* dissociation of adsorbed HCHO into adsorbed HCO and H on Ir(111) with 1.9 preadsorbed Cp ligands per nm², 1.61 nm² cell: harmonic transition-state theory on rev-vdW-DF2 (remark: this method missed its lab check on clean surfaces' barriers; the layer has a lower arrangement that the search missed; the saddle is mainly another motion than the bond's breaking) log10 k_fwd (s⁻¹) at 200 °C 11.9, log10 k_fwd (s⁻¹) at 300 °C 12.1, log10 k_fwd (s⁻¹) at 400 °C 12.2, common logarithm of the rate constant of the back reaction in s⁻¹ per site, at 300 °C and unit coverages 5.6
* reaction RhCp(CO)2* → Rh(cyclo[CCHCHCHCH])(CO)2* + H* on Rh(111) precovered with 7.6 CO per nm², 1.57 nm² cell: harmonic transition-state theory on r2SCAN+rVV10//rev-vdW-DF2 (remark: the same calculation in rev-vdW-DF2 missed its lab check on clean surfaces' barriers; the slab's lower magnetic state isn't used; may be too fast, as any rise to the separated fragments isn't counted) log10 k_fwd (s⁻¹) at 200 °C 1.0, log10 k_fwd (s⁻¹) at 300 °C 3.0, log10 k_fwd (s⁻¹) at 400 °C 4.5, log10 of the reactive sticking probability at 300 °C, assuming no blocking by the layer 0.0
* the reaction Ru(PhEt)(chd)* + O* → Ru(cyclo[C(CH2CH2)CHCHCHCHCH])(chd)* + OH* on Ru(10-15) precovered with 5.9 O per nm², 1.69 nm² cell, PhEt: ethylbenzene, chd: 1,3-cyclohexadiene: harmonic transition-state theory on RPBE//rev-vdW-DF2 (remark: a bond is so stretched that an adsorbate may be little more than its pieces; the layer rearranges into a higher form than its reference, and a lower one may exist; the barrier may be far too high, as the path may not begin at the reactant's lowest pose; the search may have missed a lower arrangement of the layer; may be too fast, as any rise to the separated fragments isn't counted) log₁₀(k1/s⁻¹), forward step, per site with θ = 1 for each adsorbed reactant, T = 200 °C -16.5, log₁₀(k1/s⁻¹), forward step, per site with θ = 1 for each adsorbed reactant, T = 300 °C -11.4, log₁₀(k1/s⁻¹), forward step, per site with θ = 1 for each adsorbed reactant, T = 400 °C -7.9